{"compound": "baddeleyite-type hafnium oxide", "system": "Hf-site La paired with O-site N, charge -1, spin 1/2, on the O site with 4 Hf at a mean 2.20 Å, about C1 symmetry, nucleus: Hf with 6 O at 2.04 to 2.32 Å and 1 N at 2.17 Å, 2.17 Å from the atom with the most spin", "method": "HSE06 hybrid DFT", "remark": "this charge is never the stable one", "spin density integrated over the atom's Voronoi cell [electrons]": -0.003, "l = 0 projected spin population in the atom's PAW sphere [electrons]": -0.001, "p-projected spin magnetization within the atom's PAW sphere [electrons]": -0.001, "d-orbital spin population in the atom's PAW sphere [electrons]": -0.003}
{"compound": "4H-silicon carbide", "system": "Si-site Hg, 4H polytype, charge +1, spin 3/2, on the hexagonal site of Si, about C3v symmetry, nucleus: Si with 4 C at 1.86 to 1.88 Å, 1.86 Å from the atom with the most spin, mean of 3 alike, the lower in isotropic coupling's size of 2 such", "method": "PBEsol on HSE06 geometries", "spin density integrated over the atom's Voronoi cell [electrons]": 0.013}
{"compound": "HZO", "space_group": "#7", "system": "Hf-site Sr paired with an O vacancy defect, polar orthorhombic phase, Hf and Zr in alternate (001) planes, charge +1, spin 1/2, on the O site with 2 Hf and 1 Zr at a mean 2.11 Å, about C1 symmetry, nucleus: Hf with 7 O at 2.09 to 2.23 Å, 3.81 Å from the atom with the most spin", "method": "HSE06 hybrid DFT", "remark": "this charge is never the stable one", "spin density integrated over the atom's Voronoi cell [electrons]": 0.000, "d-orbital spin population in the atom's PAW sphere [electrons]": -0.001}
{"compound": "monoclinic zirconia", "system": "O-site N paired with O-site N, charge +2, spin 1, on the O site with 3 Zr at a mean 2.09 Å and the O site with 3 Zr at a mean 2.09 Å, about C1 symmetry, nucleus: Zr with 5 O at 2.03 to 2.17 Å and 2 N at 2.23 to 2.38 Å, 2.23 Å from the atom with the most spin", "method": "HSE06 hybrid DFT", "remark": "the ground state is unsure", "spin density integrated over the atom's Voronoi cell [electrons]": 0.096, "l = 0 projected spin population in the atom's PAW sphere [electrons]": 0.005, "p-projected spin magnetization within the atom's PAW sphere [electrons]": 0.003, "d-orbital spin population in the atom's PAW sphere [electrons]": 0.060, "atomic f spin population ρ_f (PAW sphere) [electrons]": 0.002}